Simulation summary

RPBE at r²SCAN's lattice run on BN (F-43m), C on N's site next to a vacancy of N, charge +1, Cs symmetry finished: smallest bond length r(C–B) at the defect centre = 1.493 angstrom